Computed values

compound	symmetry	system	theory	remark	result
Y2Ga4ScAlN8	Amm2	-3% uniaxial strain along [001]	DFT-HSE06	-	theoretical direct band gap 2.921 eV; median energy of optical transitions 7.655 eV
SnGeTe2	R-3m	-	mBEEF	-	heat of formation -0.11 eV per atom
Sn2Se3	R-3m	-	r²SCAN+rVV10	-	density of electronic states g(E) within roughly 0.2 eV on either side of the Fermi level 0.153 states/eV per atom; G_Hill 17.68 GPa; E_VRH 44.63 GPa; elastic stiffness c11 92.82 GPa; elastic stiffness c12 33.36 GPa; elastic stiffness c13 13.18 GPa
HgGa₄As₄S	R3m, #160	-	DFT-HSE06	-	theoretical direct band gap 1.126 eV
In₃Ga₄SbAs₆	Cm, #8	biaxially strained by +2% in the (001) plane	PET-OMat-S (machine-learned potential)	-	E(ε) − E(0) 7.096 meV atom⁻¹; average of the two in-plane principal stresses (tension taken as positive) 2.049 GPa
Mo₂Pt₂Se₅Te₃	Pm, #6	keeping the Hf₂Pt₂Se₅Te₃ lattice	r²SCAN+rVV10	-	density of electronic states g(E) within roughly 0.4 eV on either side of the Fermi level 0.570 states/eV per atom; spin polarization near the Fermi level 10.33 %; largest on-site spin moment 1.195 μB
BiIn₂FeO₆	R3, #146	-	DFT-r2SCAN	not the ground state	harmonic average of the effective mass of holes over crystal directions 2.148 m_e; G_Hill 56.21 GPa; E_VRH 151.4 GPa; elastic stiffness c11 273.9 GPa; elastic stiffness c12 152.7 GPa; elastic stiffness c13 119.6 GPa
Mg₃ZnV₂O₈	R3̄m, #166	-	DFT-HSE06	-	magnetic moment 0.14 μB per atom
TiPd₂Ag₄	C2/m, #12	-1% uniaxial strain parallel to [010]	BLYP	-	density of electronic states g(E) within roughly 0.2 eV on either side of the Fermi level 0.459 states/eV per atom
Cr3Al2B2	Cmmm	-1% biaxial strain in the (001) plane	PET-OMat-S (machine-learned potential)	not the ground state	cell volume per atom 10.6 Å³ per atom
Zn4Cd6SeSTe8	P1	-0.5% biaxial strain in the (001) plane	DFT-r2SCAN	-	unit-cell edge length a 7.614 Å; cell length b 8.812 Å; c lattice constant 9.989 Å; ρ_calc 5.612 g/cm3; average nearest-neighbour interatomic distance 2.602 Å; minimum first-shell coordination distance d_min of S 2.348 Å
C₄H₈I₄Sn	P4̄2₁c, #114	at p = 6 GPa	r²SCAN+D3(BJ)	without LO-TO splitting	highest optical phonon frequency at Γ 3214 cm^-1